At the HSE06@PBE level, a two-dimensional structure of trigonal WSSe (space group P-3m1, No. 164) (2 monolayers) shows an electron affinity of 3.11 eV. At the r²SCAN+D3(BJ) level, the (100) facet of tetragonal Ga3PSb2 (space group I-4m2, No. 119) (film thickness 6.3 Å) shows an electron affinity of 4.67 eV. According to PBE+D3(BJ), the (11-20) facet of rhombohedral ordered In0.2Al0.8P (space group R3m, No. 160) (film thickness 3.9 Å) has an electron affinity of 3.93 eV. At the GGA-PBEsol level, the (010) facet of monoclinic ZrS2 (space group P21/c, No. 14) (film thickness 9.5 Å) shows an electron affinity of 3.39 eV. According to HSE06@PBE, the (100) facet of orthorhombic SrCl2 (space group Pnnm, No. 58) (film thickness 9.9 Å) has an electron affinity of 2.11 eV. According to HSE03, the (010) facet of monoclinic ordered Sn0.5Ge0.5O2 (space group P21/c, No. 14) (film thickness 9.3 Å) has an electron affinity of 6.07 eV. According to rev-vdW-DF2, a two-dimensional structure of monoclinic SnGeBi4Te8 (space group C2/m, No. 12) (2 monolayers) has an electron affinity of 4.52 eV. According to GGA-PBE, the (11-20) facet of trigonal LiAlS2 (space group P3m1, No. 156) (film thickness 7.5 Å) has an electron affinity of 3.55 eV. According to GGA-PBE, the (100) facet of perovskite CaMnO3 (space group Pnma, No. 62) (film thickness 8.0 Å) (remark: not the ground state) has an electron affinity of 5.27 eV. At the AM05 level, the (110) facet of tetragonal AgInTe2 (space group I-42d, No. 122) (film thickness 9.0 Å) shows an electron affinity of 3.88 eV. At the GGA-PBE level, the (001) facet of orthorhombic BaAgO2 (space group Cmcm, No. 63) (film thickness 8.7 Å) shows an electron affinity of 3.32 eV. According to DFT-LDA, a two-dimensional structure of rhombohedral ordered In0.5Ga0.5S (space group R3m, No. 160) (3 monolayers) (remark: doubtful) has an electron affinity of 5.40 eV. According to PBE+D3(BJ), a two-dimensional structure of rhombohedral Bi2Te2Se (space group R-3m, No. 166) (2 monolayers) has an electron affinity of 4.58 eV. At the HSE03 level, a sheet of Bi2InSbTe6 (remark: doubtful) shows an electron affinity of 4.44 eV. At the DFT-LDA level, the (100) facet of monoclinic Sc4O3Se2S (space group C2, No. 5) (film thickness 8.8 Å) (remark: doubtful: the cells may differ in a second way, such as a distortion that only some of them made, so their differences needn't come from the stated change) shows an electron affinity of 4.64 eV. According to PBEsol0, the (110) facet of double perovskite Ba2ZnMoO6 (film thickness 11.6 Å) has an electron affinity of 2.91 eV. According to HSE06 hybrid DFT, the (100) surface of ZrTi3O8 (space group Cmmm) (9.7 Å film) has an electron affinity of 5.30 eV. According to HSE06@PBE, the (110) facet of orthorhombic SiO2 (space group C2221, No. 20) (film thickness 13.1 Å) has an electron affinity of 4.18 eV. As measured, SiO2 (amorphous) has an electron affinity of 0.9 eV (298 K). According to DFT-LDA, the (110) facet of cubic KBH4 (space group F-43m, No. 216) (film thickness 4.7 Å) has an electron affinity of 0.86 eV. According to GGA-PBEsol, a two-dimensional structure of GaSe (with -1% equibiaxial strain applied in the sheet plane) has an electron affinity of 3.53 eV. At the r²SCAN+rVV10 level, a sheet of Sn2SSe (space group Amm2) (2 layers) (remark: doubtful) shows an electron affinity of 3.49 eV. According to HSE06 hybrid DFT, the (001) facet of tetragonal Ge (space group P43212, No. 96) (7.2 Å film with H-terminated surfaces) has an electron affinity of 3.47 eV. At the MS2 level, a two-dimensional structure of CdI2-type HfS2 (1 ML) shows an electron affinity of 5.16 eV. According to HSE06@PBE, the (010) facet of orthorhombic Ta2O5 (space group Cmmm, No. 65) (film thickness 13.0 Å) has an electron affinity of 4.03 eV. Experiment gives Ta2O5 (phase not stated) an electron affinity of 3.3 eV. At the GGA-PBEsol level, the (10-10) facet of rhombohedral PbCdTe2 (space group R-3m, No. 166) (film thickness 6.5 Å) shows an electron affinity of 4.21 eV. According to vdW-DF-cx, the (11-20) facet of trigonal GaBNSb (space group P3m1, No. 156) (film thickness 3.4 Å) has an electron affinity of 3.15 eV. At the WC level, the (001) facet of galena (PbS) (film thickness 8.9 Å) shows an electron affinity of 3.46 eV. In the lab, PbS (Fm-3m) shows an electron affinity of 4.6 eV (300 K). At the HSE06@PBE level, the (001) facet of tetragonal ordered K0.8Na0.2Cl (space group I4/m, No. 87) (film thickness 6.1 Å) shows an electron affinity of 1.09 eV. At the HSE06@PBE level, the (11-20) facet of trigonal ordered Cd0.5Zn0.5Se (space group P3m1, No. 156) (film thickness 6.2 Å) shows an electron affinity of 3.63 eV. According to GGA-PBE, the (11-20) surface of AgBiS2 (space group R-3m) (4.0 Å film) has an electron affinity of 3.35 eV. At the RPBE+D3 level, a sheet of Sb2Se3 (space group Pnma) (2 layers) shows an electron affinity of 3.85 eV. Experimentally, Sb2Se3 (Pnma) has an electron affinity of 4.15 eV. At the GGA-PBEsol level, the (010) facet of beta-PtI2 (film thickness 12.8 Å) shows an electron affinity of 5.05 eV.